Calculated properties

We ran r2SCAN on Cu at the Σ5 (210)[001] symmetric tilt grain boundary in fcc Ir (substituting on the most compressed Ir site, one solute atom per 0.83 nm²) (remark: this method missed its lab check) and found that its segregation energy from a substitutional site in bulk Ir (negative if bound) is -0.20 eV.